First-principles data

1. NiMn(PO4)2 [P2_1/m]: r²SCAN+U energy offset ΔE to the next same-spin valence band 0.00 eV